Computed values

## bilayer of WSiGeN4 (N-Ge-N-W-N-Si-N from the bottom) on MoSi2N4 in AbBcBbA BaAcAaB stacking, sites labeled bottom to top, uppercase for anions and lowercase for cations, strained to the same lattice parameter
LDA results
remark: not checked against measurements
van der Waals gap (distance between facing atomic planes): 2.802 Å
potential step ΔV (upper minus lower vacuum): 623.3 mV
interlayer shear mode of rigid layers: 22.5 cm^-1
rigid-layer breathing mode frequency: 29.2 cm^-1

## bilayer of H-WSeTe (Se-W-Te from the bottom) on H-WSeTe (Te-W-Se from the bottom) in AbA BcB stacking, stacking notation starts at the bottom, capitals mark anions
rev-vdW-DF2 results
remark: not checked against measurements; sensitive to the choice of valence shells
van der Waals gap (distance between facing atomic planes): 3.102 Å

## parallel CdI2-type ZnI2 bilayer, AbC BcA stacking (sites lettered from the bottom, anions in capitals), stacking notation starts at the bottom, capitals mark anions
r2SCAN+rVV10 results
van der Waals gap (distance between facing atomic planes): 3.594 Å
rigid-layer breathing mode frequency: 23.4 cm^-1

## bilayer of GaSe-type GaInS2 (S-Ga-In-S from the bottom) on HfSe2 in AbC AccA stacking, sites labeled bottom to top, uppercase for anions and lowercase for cations, strained to the same lattice parameter
optB86b-vdW results
remark: not checked against measurements; sensitive to the choice of valence shells
van der Waals gap (distance between facing atomic planes): 3.080 Å

## stack of two MoSSe monolayers with opposing dipoles (S-Mo-Se/Se-Mo-S) in the AbA BcB arrangement, under a normal load of 8 GPa, stacking sequence read from the bottom, uppercase = anion
optB86b-vdW results
remark: not checked against measurements; sensitive to the choice of valence shells
van der Waals gap (distance between facing atomic planes): 2.697 Å